* HfTiSn2S8 in C2/m, monoclinic: r²SCAN (remark: doubtful: it includes the strain energy of another functional's geometry) energy of mixing ΔE_mix (reference states: TiSnS4 and HfSnS4, both in space group Imma) 2.410 meV per atom